DFT results

Within CCSD(T)-corrected RPA+rSE//r2SCAN+rVV10, MeOH adsorbed on α-quartz SiO2(0001) with 9.7 geminal silanols per nm² (associative (non-dissociative) adsorption at 0.70 nm⁻²) (remark: this method missed its lab check) is found to have an electronic adsorption energy ΔE_ads, exothermic negative of -0.55 eV.
SiH2(NEt2)2 adsorbed on Si(111), with one H on each top Si atom (associative (non-dissociative) adsorption at 0.65 nm⁻²) was studied in rev-vdW-DF2//r2SCAN+rVV10 (remark: not checked against measurements), where its electronic adsorption energy ΔE_ads, exothermic negative equals -0.55 eV.
Within RPA@PBEsol//r2SCAN+rVV10, SiCl4 adsorbed on β-Si3N4(0001) with 6.0 NH2 and 6.0 NH per nm² (coverage 0.67 per nm², intact) (remark: not checked against measurements) is found to have an electronic adsorption energy ΔE_ads, exothermic negative of -0.14 eV.
Within r2SCAN+rVV10//rev-vdW-DF2, Ru(cymene)(tmm) adsorbed on Ru(0001) precovered with 5.0 H per nm² (1.59 nm² cell, cymene: p-cymene, tmm: trimethylenemethane) (remark: the same calculation in rev-vdW-DF2 missed its lab check on clean surfaces; the search may have missed a lower arrangement of the layer) is found to have an adsorbate binding energy (negative = attractive) of -2.10 eV and a change in adsorbate binding energy from the clean surface (positive = weakened, negative = strengthened) of 0.18 eV.
acetone adsorbed on hydroxylated α-Al2O3(0001), with 15.3 bridging OH per nm² (associative (non-dissociative) adsorption at 0.73 nm⁻²) was studied in rev-vdW-DF2//r2SCAN+rVV10 (remark: not checked against measurements), where its electronic adsorption energy ΔE_ads, exothermic negative equals -0.57 eV.
H₂O on a fluorinated β-Ga₂O₃(010) slab with 2.9 terminal and 8.7 bridging F per square nanometre (associative (non-dissociative) adsorption at 0.73 nm⁻²) was studied in r2SCAN+rVV10 (remark: not checked against measurements; the surface is metastable, as it has a lower form), where its electronic adsorption energy ΔE_ads, exothermic negative equals -1.72 eV.
Within r2SCAN+rVV10, HNMe2 adsorbed on fluorinated anatase TiO2(101), with 5.2 terminal F and 5.2 bridging F per nm² (associative (non-dissociative) adsorption at 0.86 nm⁻²) (remark: not checked against measurements) is found to have an electronic adsorption energy ΔE_ads, exothermic negative of -0.90 eV.
SiBr4 adsorbed on Si-terminated Mo3Si(110) was studied in rev-vdW-DF2 (remark: this method missed its lab check), where its adsorbate binding energy (negative = attractive) equals -0.65 eV and its ΔE_form with HBr, SiH₄ and H₂ gases as the energy reference equals -3.65 eV.
Within ωB97M-V//r2SCAN+rVV10, AlMe2Cl adsorbed on bare monoclinic HfO2(001) (associative (non-dissociative) adsorption at 0.95 nm⁻²) (remark: not checked against measurements; counts from the monomer, though the vapour can be largely dimers; the surface is metastable, as it has a lower form; a bond of the surface opens) is found to have an electronic adsorption energy ΔE_ads, exothermic negative of -3.39 eV.
NH₃ on unpassivated GaP(110) (associative (non-dissociative) adsorption at 0.80 nm⁻²) was studied in ωB97M-V//r2SCAN+rVV10 (remark: the same calculation in r2SCAN+rVV10 missed its lab check), where its electronic adsorption energy ΔE_ads, exothermic negative equals -1.44 eV.
Within HSE06-D3//r2SCAN+rVV10, AlCl3 adsorbed on bare α-MoO3(010) (coverage 0.77 per nm², intact) (remark: not checked against measurements; counts from the monomer, though the vapour can be largely dimers) is found to have an electronic adsorption energy ΔE_ads, exothermic negative of -1.09 eV.
pyridine adsorbed on bare amorphous InGaZnO4 (coverage 0.86 per nm², intact) was studied in HSE06-D3//r2SCAN+rVV10 (remark: not checked against measurements; one small patch, and a learned potential made the glass), where its electronic adsorption energy ΔE_ads, exothermic negative equals -1.93 eV.
Zn(C₂H₅)F on the (110) surface of tungsten was studied in optB88-vdW//rev-vdW-DF2 (remark: the same calculation in rev-vdW-DF2 missed its lab check; an adsorbate has partly split), where its adsorbate binding energy (negative = attractive) equals -2.13 eV and its E_f (vs. Zn(s), CH₄(g), HF(g), H₂(g)) equals -0.44 eV.
Within rev-vdW-DF2, Mo(N(CH3)2)4 adsorbed on Mo(111) (remark: this method missed its lab check) is found to have an adsorbate binding energy (negative = attractive) of -3.58 eV and an E_f (vs. Mo(s), CH₄(g), NH₃(g), H₂(g)) of 5.62 eV.
Within r2SCAN+rVV10, Mo(C₆H₆)₂ bound to hydroxylated monoclinic ZrO₂(1̄11), areal density of bridging OH 4.5/nm² (associative (non-dissociative) adsorption at 0.75 nm⁻²) (remark: not checked against measurements) is found to have an electronic adsorption energy ΔE_ads, exothermic negative of -0.93 eV.
NH₃ on clean Ni(111) (associative (non-dissociative) adsorption at 1.20 nm⁻²) was studied in RPBE (remark: the same calculation in r2SCAN+rVV10 missed its lab check), where its electronic adsorption energy ΔE_ads, exothermic negative equals -0.51 eV.
Within RPA+rSE@PBEsol//r2SCAN+rVV10, AlMe3 adsorbate on Ge(100)-(2×1) with every dimer atom carrying one Cl (associative (non-dissociative) adsorption at 0.78 nm⁻²) (remark: not checked against measurements; counts from the monomer, though the vapour can be largely dimers; at best metastable, as a reacted form is lower in r2SCAN+rVV10) is found to have an electronic adsorption energy ΔE_ads, exothermic negative of -0.41 eV.
CH₃CH₂CH₂CH₃ on Si-terminated C54-TiSi₂(111) was studied in r2SCAN+rVV10//rev-vdW-DF2 (remark: the same calculation in rev-vdW-DF2 missed its lab check), where its adsorbate binding energy (negative = attractive) equals -0.37 eV and its formation energy with CH₄(g) and H₂(g) as reference states equals 1.85 eV.
Within r2SCAN+rVV10, SiH2(NHtBu)2 adsorbed on bare TiN(100) (associative (non-dissociative) adsorption at 0.56 nm⁻²) (remark: this method missed its lab check) is found to have an electronic adsorption energy ΔE_ads, exothermic negative of -2.48 eV.
HCOOH* on diamond(100)-2×1 with singly H-terminated dimer atoms (associative (non-dissociative) adsorption at 0.99 nm⁻²) was studied in rev-vdW-DF2//r2SCAN+rVV10 (remark: not checked against measurements), where its electronic adsorption energy ΔE_ads, exothermic negative equals -0.20 eV.
Within r2SCAN+rVV10//rev-vdW-DF2, Rh(111) with adsorbed cyclo-CH₂CH₂CH₂CH₂CH₂CH₂ (remark: the same calculation in rev-vdW-DF2 missed its lab check; the slab's lower magnetic state isn't used) is found to have an adsorbate binding energy (negative = attractive) of -0.93 eV and a formation energy with CH₄(g) and H₂(g) as reference states of 3.41 eV.
SiBr₂I₂ adsorbed on the Si-terminated NbSi₂(101̄2) surface was studied in optB88-vdW//rev-vdW-DF2 (remark: the same calculation in rev-vdW-DF2 missed its lab check), where its adsorbate binding energy (negative = attractive) equals -0.84 eV and its formation energy referenced to gas-phase HBr, SiH₄, HI and H₂ equals -3.74 eV.